{"formula": "Ca2HfPbO6", "sg": "P21/c", "xc": "PBEsol", "remark": "without LO-TO splitting", "highest phonon wavenumber at q = 0 (without LO–TO splitting) [1/cm]": 696}
{"formula": "Pd4NiAl5", "sg": "P4/mmm", "xc": "SevenNet-0 (machine-learned potential)", "remark": "without LO-TO splitting", "highest phonon wavenumber at q = 0 (without LO–TO splitting) [1/cm]": 353}
{"formula": "Ru5Ni", "sg": "R32", "xc": "PBEsol", "remark": "without LO-TO splitting", "highest phonon wavenumber at q = 0 (without LO–TO splitting) [1/cm]": 266}
{"formula": "Tl2SeI4", "sg": "I4/mmm", "xc": "PBEsol", "remark": "without LO-TO splitting", "highest phonon wavenumber at q = 0 (without LO–TO splitting) [1/cm]": 150}
{"formula": "TaPd2Au6", "sg": "C2/m", "xc": "MACE-MPA-0 (machine-learned potential)", "remark": "without LO-TO splitting", "highest phonon wavenumber at q = 0 (without LO–TO splitting) [1/cm]": 154}
{"formula": "BaFeO6I", "sg": "P312", "xc": "PBEsol", "remark": "not the ground state; without LO-TO splitting", "highest phonon wavenumber at q = 0 (without LO–TO splitting) [1/cm]": 671}
{"formula": "Co2Ni3Cu", "sg": "P-3m1", "xc": "EAM (force field)", "remark": "without LO-TO splitting", "highest phonon wavenumber at q = 0 (without LO–TO splitting) [1/cm]": 313}
{"formula": "AgInSn", "sg": "R3m", "xc": "MACE-MPA-0 (machine-learned potential)", "remark": "without LO-TO splitting", "highest phonon wavenumber at q = 0 (without LO–TO splitting) [1/cm]": 110}
{"formula": "Ra2ZnBi2", "sg": "Ibam", "xc": "PBEsol", "remark": "without LO-TO splitting", "highest phonon wavenumber at q = 0 (without LO–TO splitting) [1/cm]": 149}
{"formula": "WVO4", "sg": "Pmn21", "xc": "SevenNet-0 (machine-learned potential)", "remark": "doubtful: it relaxed to a cell whose proportions differ from the given one's by over 8%; without LO-TO splitting", "highest phonon wavenumber at q = 0 (without LO–TO splitting) [1/cm]": 678}
{"formula": "Li2BrI", "sg": "I-42d", "xc": "PBEsol", "remark": "without LO-TO splitting", "highest phonon wavenumber at q = 0 (without LO–TO splitting) [1/cm]": 359}
{"formula": "PdNi5", "sg": "P-62m", "xc": "MEAM (force field)", "remark": "without LO-TO splitting", "highest phonon wavenumber at q = 0 (without LO–TO splitting) [1/cm]": 281}
{"formula": "Rb2KAt3", "sg": "P-3m1", "xc": "PET-MAD-S 1.6 (machine-learned potential)", "remark": "without LO-TO splitting", "highest phonon wavenumber at q = 0 (without LO–TO splitting) [1/cm]": 105}
{"formula": "Ru2Co2CuAl5", "sg": "P4/mmm", "xc": "PBEsol", "remark": "without LO-TO splitting", "highest phonon wavenumber at q = 0 (without LO–TO splitting) [1/cm]": 410}
{"formula": "Ga2GeS", "sg": "I-42d", "xc": "MACE-MPA-0+D3(BJ) (machine-learned potential)", "remark": "without LO-TO splitting", "highest phonon wavenumber at q = 0 (without LO–TO splitting) [1/cm]": 262}
{"formula": "LaCuRhGe2", "sg": "I-4m2", "xc": "PBEsol", "remark": "without LO-TO splitting", "highest phonon wavenumber at q = 0 (without LO–TO splitting) [1/cm]": 231}
{"formula": "Ca2YAu3", "sg": "Cmmm", "xc": "PBEsol", "remark": "without LO-TO splitting", "highest phonon wavenumber at q = 0 (without LO–TO splitting) [1/cm]": 198}
{"formula": "Ba4PbAt4", "sg": "C2/m", "xc": "PBEsol", "remark": "without LO-TO splitting", "highest phonon wavenumber at q = 0 (without LO–TO splitting) [1/cm]": 100}
{"formula": "ZrNbAlC", "sg": "P-6m2", "xc": "PBEsol", "remark": "without LO-TO splitting", "highest phonon wavenumber at q = 0 (without LO–TO splitting) [1/cm]": 616}
{"formula": "Ba2AuO2Br", "sg": "R-3m", "xc": "PBEsol", "remark": "without LO-TO splitting", "highest phonon wavenumber at q = 0 (without LO–TO splitting) [1/cm]": 588}
{"formula": "BaNiSb", "sg": "P213", "xc": "PBEsol", "remark": "without LO-TO splitting", "highest phonon wavenumber at q = 0 (without LO–TO splitting) [1/cm]": 242}
{"formula": "PtCu4", "sg": "I4/mmm", "xc": "PBEsol", "remark": "without LO-TO splitting", "highest phonon wavenumber at q = 0 (without LO–TO splitting) [1/cm]": 252}
{"formula": "YNi2Cu", "sg": "R-3m", "xc": "PBEsol", "remark": "without LO-TO splitting", "highest phonon wavenumber at q = 0 (without LO–TO splitting) [1/cm]": 288}
{"formula": "VNi2Zn", "sg": "P4/mmm", "xc": "PET-OMat-S (machine-learned potential)", "remark": "without LO-TO splitting", "highest phonon wavenumber at q = 0 (without LO–TO splitting) [1/cm]": 289}